Simulation summary

We ran MPB, on r²SCAN+rVV10 with the gap of HSE06 on PtHfS4 (space group P-3m1) and found that its smallest distance between the centers of two waveguides for 1310 nm light is 879 nm.
We ran MPB, on r²SCAN with the gap of HSE06 on NaCu3Re6Te3S8 (space group R-3c) and found that its smallest distance between the centers of two waveguides for 1310 nm light is 997 nm.
We ran MPB, on r²SCAN with the gap of HSE06 on LaYSb2Se6 (space group P21/c) (gap: HSE06, wavelength: 1310, height: 262) and found that its smallest distance between the centers of two waveguides for 1310 nm light is 908 nm.
We ran MPB, on r²SCAN with the gap of HSE06 on ordered Mg0.2Zn0.8Se (space group P3m1) and found that its smallest distance between the centers of two waveguides for 1310 nm light is 1507 nm.
When ScSbS3 (space group Pna21) (gap: HSE06, wavelength: 1310, height: 262) is calculated with MPB, on r²SCAN with the gap of HSE06, the smallest distance between the centers of two waveguides for 1310 nm light is 1014 nm.
We ran MPB, on r²SCAN with the gap of HSE06 on Cu4Al4Si7P12Se4 (space group P-4) and found that its smallest distance between the centers of two waveguides for 1310 nm light is 1027 nm.